Simulation summary

Crystal & Symmetry & Case & Theory & Remark & κL (⊥ c, 300 K) [W/(m K)] & Lattice thermal conductivity along the c axis at 300 K [W/(m K)] \\
\hline
4H-SiC & P6_3mc & palladium replacing carbon, 4H polytype, hexagonal (h) C site, charge +2, no free-carrier scattering, 1e20 defects/cm³ & HSE06 (partly with r2SCAN force constants) + T-matrix and Boltzmann transport & the same calculation in r2SCAN missed its lab check on dopants that give free carriers; the defect's scattering is probably a little low; from a small supercell, whose images affect the defect strongly & 173 & 154 \\